PBEsol run on Ta2Si (space group I4/mcm), (101) surface, 9.7 Å film finished: mean distance to the nearest neighbour = 2.566 Å, distance between the film's outermost nuclei = 8.167 Å, shortest distance between two atoms = 2.512 Å